{"formula": "NbO₁₀Ta₃", "sg": "#8", "case": "biaxially strained by -1.6% in the (001) plane", "xc": "GW (G0W0 from r2SCAN)", "calculated bandgap [eV]": 3.8}
{"formula": "GeO₄Ti", "sg": "#82", "case": "+1.5% biaxial strain parallel to (001), zero out-of-plane strain", "xc": "DD-RSH-CAM", "calculated bandgap [eV]": 9.4}
{"formula": "AlB₂N₃", "sg": "#187", "xc": "DFT-HSE06", "calculated bandgap [eV]": 1.0}
{"formula": "Al₅Pd₃Ru₃Sn", "sg": "#35", "case": "biaxially strained by +0.5% in the (001) plane", "xc": "DFT-r2SCAN", "calculated bandgap [eV]": 0.0}
{"formula": "PSe₂Sn", "sg": "#11", "xc": "DFT-PBEsol", "calculated bandgap [eV]": 0.0}
{"formula": "CuIrS₄", "sg": "#10", "xc": "PBE0", "calculated bandgap [eV]": 1.2}
{"formula": "F₈GeSr₂", "sg": "#12", "xc": "GW (G0W0 from PBEsol)", "calculated bandgap [eV]": 9.5}
{"formula": "HgS₄Zn₃", "sg": "#156", "xc": "DFT-HSE06", "calculated bandgap [eV]": 1.9}
{"formula": "Y2TaMoCSi2", "sg": "Cm", "case": "on the lattice of Y2CrMoCSi2", "xc": "DFT (LDA)", "calculated bandgap [eV]": 0.0}
{"formula": "rock salt zinc sulphide", "case": "biaxially strained by -1.6% in the (001) plane", "xc": "DFT-r2SCAN", "calculated bandgap [eV]": 0.0, "measured": "unstrained ZnS (phase not stated): band gap = 3.66 eV (300 K, direct)"}
{"formula": "C₁₂H₈AuN₅O₃", "sg": "#5", "xc": "r2SCAN+rVV10", "calculated bandgap [eV]": 1.7}
{"formula": "germanium tetrafluoride", "sg": "#15", "case": "+3% biaxial strain parallel to (010), zero out-of-plane strain", "xc": "HSE06+D3", "calculated bandgap [eV]": 8.4}
{"formula": "GeSc₆Se₂Te₃", "sg": "#12", "xc": "HISS", "calculated bandgap [eV]": 0.0}
{"formula": "Al₃CuPt₄", "sg": "#10", "xc": "SG4", "calculated bandgap [eV]": 0.0}
{"formula": "TaBi2PO10", "sg": "Fmmm", "case": "at 8 GPa", "xc": "DFT (LDA)", "calculated bandgap [eV]": 0.0}
{"formula": "A15 Cr₃Ir", "case": "biaxially strained by +1.5% in the (001) plane", "xc": "DFT-PBEsol", "calculated bandgap [eV]": 0.0, "measured": "unstrained Cr3Ir (Pm-3n): band gap = 0 eV (a metal, no gap)"}
{"formula": "In₅PRu₆", "sg": "#71", "xc": "DFT-HSE06", "calculated bandgap [eV]": 0.0}
{"formula": "Al₄BaO₈Sr", "sg": "#162", "xc": "MS2", "calculated bandgap [eV]": 4.9}
{"formula": "Mn2IrRh2PtAl2", "sg": "I-4", "xc": "r2SCAN+rVV10", "calculated bandgap [eV]": 0.0}
{"formula": "AgIn₂NiPd₂", "sg": "#156", "case": "biaxially strained by -2% in the (112̄0) plane", "xc": "DFT-HSE06", "calculated bandgap [eV]": 0.0}
{"formula": "PtS₂Se₄Ta₂", "sg": "#156", "xc": "optB88-vdW", "calculated bandgap [eV]": 0.0}
{"formula": "C₆F₆", "sg": "#14", "xc": "MVS", "calculated bandgap [eV]": 4.1, "measured": "C6F6 (fluorographene): optical gap = 3.8 eV (298 K, sheets dispersed in acetone, band-to-band emission peak, photoluminescence)"}
{"formula": "CuNbO₃", "sg": "#12", "xc": "AM05", "calculated bandgap [eV]": 1.2, "measured": "band gap = 2.0 eV (approximate value)"}
{"formula": "SSe₇Sn₃Ti", "sg": "#156", "case": "at 4 GPa", "xc": "AM05", "calculated bandgap [eV]": 0.0}